DFT results

Mn2GeS4 (space group I-42m, #121) by PBEsol+DMFT → largest lasting moment of a d shell in the paramagnet 4.646 μB, largest instantaneous moment of a d shell 4.685 μB
MnBi2 (space group Pnnm) by PBEsol+DMFT (remark: not the ground state) → largest lasting moment of a d shell in the paramagnet 3.044 μB, largest instantaneous moment of a d shell 3.276 μB
Sc3NiAl3Si2 (space group P-62m) by PBEsol+DMFT → largest lasting moment of a d shell in the paramagnet 0.050 μB, largest instantaneous moment of a d shell 0.985 μB, mass enhancement of the quasiparticles 1.040
Sc2RuNi (space group Fm-3m, #225) by PBEsol+DMFT → largest lasting moment of a d shell in the paramagnet 0.088 μB, largest instantaneous moment of a d shell 1.415 μB, mass enhancement of the quasiparticles 1.211
Cs2RbRhF6 (space group R-3) by PBEsol+DMFT → largest lasting moment of a d shell in the paramagnet 0.000 μB, largest instantaneous moment of a d shell 0.795 μB
Pd7Zn (space group Fm-3m, #225), on the lattice of Au7Zn by PBEsol+DMFT → largest lasting moment of a d shell in the paramagnet 0.107 μB, largest instantaneous moment of a d shell 0.684 μB, mass enhancement of the quasiparticles 1.227
Mn4BC (space group I422, #97) by PBEsol+DMFT → largest lasting moment of a d shell in the paramagnet 0.473 μB, largest instantaneous moment of a d shell 2.000 μB, mass enhancement of the quasiparticles 1.576
Ni5Sn (space group Cmmm, #65) by PBEsol+DMFT → largest lasting moment of a d shell in the paramagnet 0.200 μB, largest instantaneous moment of a d shell 1.015 μB, mass enhancement of the quasiparticles 1.844
RhAl3 (space group Pm-3n) by PBEsol+DMFT → largest lasting moment of a d shell in the paramagnet 0.030 μB, largest instantaneous moment of a d shell 1.148 μB, mass enhancement of the quasiparticles 1.042
TiNbPtAl3 (space group Amm2) by PBEsol+DMFT → largest lasting moment of a d shell in the paramagnet 0.195 μB, largest instantaneous moment of a d shell 1.726 μB, mass enhancement of the quasiparticles 1.147
infinite-layer CaCuO2, -0.75% uniaxial strain along [110] by PBEsol+DMFT → largest lasting moment of a d shell in the paramagnet 0.230 μB, largest instantaneous moment of a d shell 0.792 μB, mass enhancement of the quasiparticles 2.047
TiW2N3 (space group Cm) by PBEsol+DMFT → largest lasting moment of a d shell in the paramagnet 0.005 μB, largest instantaneous moment of a d shell 1.438 μB, mass enhancement of the quasiparticles 1.033
RhPt (space group P4/nmm, #129) by PBEsol+DMFT → largest lasting moment of a d shell in the paramagnet 0.193 μB, largest instantaneous moment of a d shell 1.311 μB, mass enhancement of the quasiparticles 1.161
Co2NiFe3 (space group C2/m, #12) by PBEsol+DMFT → largest lasting moment of a d shell in the paramagnet 2.138 μB, largest instantaneous moment of a d shell 2.529 μB
ZrNbGe2Sb2 (space group P4mm, #99) by PBEsol+DMFT → largest lasting moment of a d shell in the paramagnet 0.000 μB, largest instantaneous moment of a d shell 1.732 μB, mass enhancement of the quasiparticles 1.038
TiAlGe (space group P-62m, #189), on the lattice of ScAlGe by PBEsol+DMFT → largest lasting moment of a d shell in the paramagnet 0.343 μB, largest instantaneous moment of a d shell 1.704 μB, mass enhancement of the quasiparticles 1.274
MnOs2Al3 (space group Cmmm, #65) by PBEsol+DMFT → largest lasting moment of a d shell in the paramagnet 2.992 μB, largest instantaneous moment of a d shell 3.228 μB
Ru2GeO (space group R3m, #160) by PBEsol+DMFT → largest lasting moment of a d shell in the paramagnet 0.225 μB, largest instantaneous moment of a d shell 1.563 μB, mass enhancement of the quasiparticles 1.259
ZrTiN2 (space group C2/m) by PBEsol+DMFT → largest lasting moment of a d shell in the paramagnet 0.088 μB, largest instantaneous moment of a d shell 1.415 μB, mass enhancement of the quasiparticles 1.124
Ti4InSiC2 (space group P-6m2, #187) by PBEsol+DMFT → largest lasting moment of a d shell in the paramagnet 0.073 μB, largest instantaneous moment of a d shell 1.567 μB, mass enhancement of the quasiparticles 1.108
NiSe (space group Fm-3m) by PBEsol+DMFT → largest lasting moment of a d shell in the paramagnet 0.181 μB, largest instantaneous moment of a d shell 1.048 μB, mass enhancement of the quasiparticles 1.571
MAX-phase Ti2AlN, +2.25% shear strain between [0001] and [11-20] by PBEsol+DMFT → largest lasting moment of a d shell in the paramagnet 0.060 μB, largest instantaneous moment of a d shell 1.552 μB, mass enhancement of the quasiparticles 1.163
NbPt2Al3 (space group P4/mmm, #123) by PBEsol+DMFT → largest lasting moment of a d shell in the paramagnet 0.045 μB, largest instantaneous moment of a d shell 1.712 μB, mass enhancement of the quasiparticles 1.032
WNb2C2Si (space group P6_3/mmc, #194) by PBEsol+DMFT → largest lasting moment of a d shell in the paramagnet 0.093 μB, largest instantaneous moment of a d shell 1.696 μB, mass enhancement of the quasiparticles 1.046
spinel MnV2O4, on the lattice of ZnV2O4 by PBEsol+DMFT → largest lasting moment of a d shell in the paramagnet 4.775 μB, largest instantaneous moment of a d shell 4.799 μB
Mn2FeGe (space group F-43m, #216) by PBEsol+DMFT → largest lasting moment of a d shell in the paramagnet 2.961 μB, largest instantaneous moment of a d shell 3.249 μB
ZrTiIr (space group Imma, #74) by PBEsol+DMFT → largest lasting moment of a d shell in the paramagnet 0.107 μB, largest instantaneous moment of a d shell 1.600 μB, mass enhancement of the quasiparticles 1.081
MnNi7 (space group Fm-3m, #225), -1.5% biaxial strain in the (001) plane by PBEsol+DMFT → largest lasting moment of a d shell in the paramagnet 3.538 μB, largest instantaneous moment of a d shell 3.696 μB
BaNiSe3 (space group P6_3/mmc, #194) by PBEsol+DMFT → largest lasting moment of a d shell in the paramagnet 0.093 μB, largest instantaneous moment of a d shell 0.992 μB, mass enhancement of the quasiparticles 1.070
CoPt2Ni (space group P2/m, #10), +1.2% biaxial strain in the (001) plane by PBEsol+DMFT → largest lasting moment of a d shell in the paramagnet 1.704 μB, largest instantaneous moment of a d shell 1.925 μB, mass enhancement of the quasiparticles 3.987
BaSrLaRuO6 (space group R3), +3% uniaxial strain along [11-20], other dimensions held by PBEsol+DMFT (remark: not the ground state) → largest lasting moment of a d shell in the paramagnet 2.411 μB, largest instantaneous moment of a d shell 2.720 μB
SrRhGa (space group P4/nmm, #129), -0.75% biaxial strain in the (001) plane by PBEsol+DMFT → largest lasting moment of a d shell in the paramagnet 0.014 μB, largest instantaneous moment of a d shell 1.114 μB, mass enhancement of the quasiparticles 1.030